DFT results

In experiments on NiAl (Pm-3m), the formation enthalpy is -118.5 kJ/mol (β). β-NiAl was studied in RPA@r²SCAN, where its formation energy equals -0.59 eV per atom.

C₃H₃BrO₂ (#36) (pressure: 4 GPa) was studied in HSE06+BSE, where its median energy of the optical transitions equals 7.792 eV.